{"formula": "magnesium hexafluorostannate (MgSnF6)", "sg": "#148", "xc": "r²SCAN-L", "formation energy from the elements [eV atom⁻¹]": -3.02}
{"formula": "Hg3PbTe4", "sg": "#215", "xc": "SG4", "formation energy from the elements [eV atom⁻¹]": -0.06}
{"formula": "Na5H4Cl", "sg": "#71", "xc": "DFT (r2SCAN)", "remark": "doubtful", "hole conductivity effective mass (directional harmonic mean) [m_0]": 1.942}
{"formula": "SnCuSb2", "sg": "#65", "xc": "PET-MAD-S 1.6 (machine-learned potential)", "polycrystalline shear modulus in the Voigt-Reuss-Hill approximation [GPa]": 17.32, "VRH-averaged elastic modulus E [GPa]": 47.67, "Poisson's ratio (Voigt–Reuss–Hill average)": 0.376, "longitudinal acoustic velocity (polycrystalline average) [km/s]": 3.442, "S-wave velocity of the polycrystalline material [km/s]": 1.536, "Debye temperature (elastic) [K]": 178.7}
{"formula": "RhMnHf2", "sg": "#123", "xc": "DFT (r2SCAN)", "remark": "without LO-TO splitting", "ω_max(Γ) [cm^-1]": 246}
{"formula": "MgGeP2", "sg": "I-42d", "case": "-2% biaxial strain in the (100) plane", "xc": "r²SCAN+D3(BJ)-ATM", "strain-induced change in total energy [meV/atom]": 5.971, "mean in-plane stress σ∥ (positive = tensile) [GPa]": -2.239}
{"formula": "Mo2Si3C5", "sg": "#160", "xc": "PET-OMAD-S (machine-learned potential)", "V/N [Å3/atom]": 11.2}
{"formula": "PbSbNO2", "sg": "#46", "xc": "DFT (LDA)", "remark": "doubtful: the gap is so narrow that the bands may be inverted", "electron effective mass [m_0]": 2.22}
{"formula": "Ge3Sn", "sg": "#160", "xc": "DFT (r2SCAN)", "DOS near EF (about ±0.2 eV) [states/eV per atom]": 0.037}
{"formula": "MoTiGe2Si2", "sg": "#38", "case": "under uniaxial strain of -2% in the [001] direction", "xc": "PBEsol+DMFT", "largest screened d-shell local moment in the paramagnetic phase [μ_B]": 0.148, "largest instantaneous d-shell moment m_inst [μ_B]": 1.729, "quasiparticle mass enhancement": 1.101}
{"formula": "In3Ga3SSe5", "sg": "Cm", "case": "+0.5% biaxial strain in the (001) plane", "xc": "rVV10", "softest optical mode frequency at q = 0 (negative if unstable) [cm^-1]": 42.31}
{"formula": "LuBa2PO6", "sg": "#225", "xc": "PET-OMat-S (machine-learned potential)", "polycrystalline shear modulus in the Voigt-Reuss-Hill approximation [GPa]": 96.73, "VRH-averaged elastic modulus E [GPa]": 240.3, "c11 [GPa]": 259.1, "c12 [GPa]": 103.2, "c44 [GPa]": 111.8, "Poisson's ratio (Voigt–Reuss–Hill average)": 0.242}
{"formula": "ZnAg2Cl4", "sg": "#82", "xc": "r²SCAN+SOC", "formation energy from the elements [eV atom⁻¹]": -0.93}
{"formula": "Rh4Zr4Zn3Mg", "sg": "#107", "case": "under uniaxial strain of -1.6% in the [001] direction", "xc": "DFT (r2SCAN)", "V/N [Å3/atom]": 16.6}
{"formula": "TiZrHf2N2", "sg": "#38", "xc": "PET-MAD-S 1.6 (machine-learned potential)", "softest optical mode frequency at q = 0 (negative if unstable) [cm^-1]": 42.20}
{"formula": "InCuNiHf", "sg": "#216", "case": "(001) in-plane biaxial strain of -3%", "xc": "PET-OMat-S (machine-learned potential)", "V/N [Å3/atom]": 15.5}